1. an isolated pair of neutral Zn and Ru atoms, lowest electronic state found, relative to the separate atoms: scalar-relativistic CCSD(T) (remark: not checked against measurements) energy relative to the separated atoms at R = 0.3 Å 8359.9 eV, energy relative to the separated atoms at R = 0.35 Å 5618.6 eV, energy relative to the separated atoms at R = 0.4 Å 3888.5 eV, energy relative to the separated atoms at R = 0.45 Å 2789.2 eV, energy relative to the separated atoms at R = 0.5 Å 2049.3 eV, energy relative to the separated atoms at R = 0.6 Å 1069.8 eV
2. [Co(H2O)6]²⁺(aq) + C2H3N3(aq) ⇌ [Co(C2H3N3)(H2O)5]²⁺(aq) + H2O, ligand, in any protonation state: 1,2,4-triazole: PBE0-D3(BJ)/SMD//B3LYP-D4 with 12 explicit outer waters (remark: the same calculation in ωB97M-V/SMD missed its lab check; the method's mean absolute error on like measurements is 2.2 log units) lg K for complex formation at 25 °C 2.4
3. slab model of the monoclinic HfO2 (001) surface (P21/c, free-standing, 6 cation layers), 2×1 cell, bare, doped with 2 Y for Hf and 1 O vacancy per 53 Å² cell, dopants in the second cation layer: r2SCAN+rVV10 (remark: not checked against measurements; includes a move of the O vacancy to the surface) mean CN_eff(Y) 6.05, average Y bond length 2.245 Å, average net Bader charge per Y atom 2.22 e, Y–Y nearest-neighbour separation 3.38 Å, shortest Y–V_O distance 3.88 Å, average bond vector change in regions remote from the dopants 0.03 Å
4. rocksalt TiC, vacancy-mediated O diffusion on the C sublattice, path: the lowest for long-range travel: RPBE (remark: a rival form or path lies close; not checked against measurements) migration volume ΔVm = ∂Em/∂P 5.4 Å³, strain derivative of the migration barrier for biaxial strain in the (001) plane (tensile positive), minimum over orientations -171 meV/%, strain derivative of the migration barrier for biaxial strain in the (001) plane (tensile positive), maximum over orientations -97 meV/%, lower limit over orientations of the slope of hopping barrier versus tensile strain, uniaxial loading along [100] -69 meV/%, highest change in migration barrier per unit tensile strain over all orientations, uniaxial stress along [100] -10 meV/%
5. a-Al2O3 functionalized with OH at 7.2 groups/nm², C atom (bonded to 3 H and Al; one of 3 alike) of intact adsorbed AlMe3, adsorption density 0.90 nm⁻²: r2SCAN+rVV10 (remark: one small patch, and a learned potential made the glass; the surface is metastable, as it has a lower form; at best metastable, as a reacted form is lower; a bond of the surface opens) shortest C-H bond distance 1.09 Å, length of the longest carbon–hydrogen bond 1.10 Å, bond length d(C-Al) 1.99 Å, height relative to the topmost heavy atom of the surface before adsorption 1.7 Å
6. bilayer model 2 of a-SiO2 on top of a-InGaZnO4, model's only O atom bonded to one Ga, one Si and one Zn in the amorphous SiO2 in a stack: PBEsol on HSE06 geometries (remark: atoms' shifts narrowly missed their lab check; one small model of the interface; includes this model's interface dipole) initial-state O 1s core-level shift relative to the mean line inside amorphous InGaZnO4 -0.55 eV
7. orthorhombic HfO2 (space group Pca2_1), Vac_Hf center, charge -1, spin 1/2, about C1 symmetry, nucleus: Hf with 7 O at 2.06 to 2.39 Å, 3.23 Å from the atom with the most spin: r2SCAN on HSE06 geometries (remark: the state is in doubt; the electron may be partly the host's own; the isotropic part lacks core polarization) ¹⁷⁷Hf Fermi contact hyperfine interaction -6.11 MHz, dipolar ¹⁷⁷Hf hyperfine coupling constant T (A∥ = a_iso + 2T) -0.15 MHz
8. the gas-phase dissociation Ni(OMe)2⁺ → Ni(OMe) + OCH3⁺ (rearranged): ωB97M-V//ωB97X-D3(BJ) (remark: not checked against measurements; a ground state's spin is unsure) D(0 K) 1.58 eV
9. stack of orthorhombic Hf0.5Zr0.5O2 between W(001) electrodes with 6.0 more O per nm², heterointerface 1: HSE06 (remark: one small model of the interface; this method failed its lab check) barrier for electron emission from the metal Fermi level to the oxide conduction band edge 1.60 eV
10. adsorbate-free Cu2O(111), ordered monolayer of the amine C4H11N (R-NH2 → RNH2*, R = butyl): r2SCAN+rVV10 on rev-vdW-DF2 geometries (remark: this kind of calculation missed its lab check; a non-stoichiometric surface may be more stable; at one density or more, not every molecule is bonded to the surface; at one density or more, includes a rearrangement of the surface) surface density that minimises the energy per molecule, of the two values 3.23 and 4.84 3.23 molecules/nm²
11. a-InGaZnO4 (cooling rate 3 K/ps), In atom (with a share of the trapped electrons; neighbours O at 2.11, 2.26, 2.28 and 2.52 Å; nearest metal Ga at 2.64 Å; 2.87 Å from the defect) at interstitial H (charge -1; as a hydroxyl; nearest metals Ga at 2.4 Å, Ga at 2.4 Å, In at 2.6 Å, In at 2.7 Å and In at 2.9 Å): HSE06 ΔSCF on r2SCAN geometries (remark: not checked against measurements; a learned potential made the glass; metals trap two of the electrons, and in HSE06 such forms are almost never as stable as charge +1; without the cell's charged background, about 0.2 eV higher per unit of positive charge) XPS chemical shift ΔEb of the In 3d level relative to its mean in the defect-free film -0.38 eV
12. zinc blende Al0.67Sc0.33N with Ca on 12.5% of the cation sites and compensating vacancies on 4.17% of the N sites, stress-free, one quasi-random Al26Sc16Ca6N46 cell: r2SCAN (remark: not checked against measurements) energy relative to the wurtzite phase 151.1 meV per formula unit